formula & symmetry & system & theory & remark & formation enthalpy [eV] \\
\hline
CaFe2Al3 & Cmcm & neutral vacancy on the Al sublattice (7-fold site), 24-atom supercell, elemental reference states & SOGGA & doubtful: it includes the strain energy of another functional's geometry & 2.93 \\
Cu2SiTe3 & Cm & neutral Cu-on-Si antisite, 30-atom supercell, elemental reference states & GGA-PBEsol & - & -0.04 \\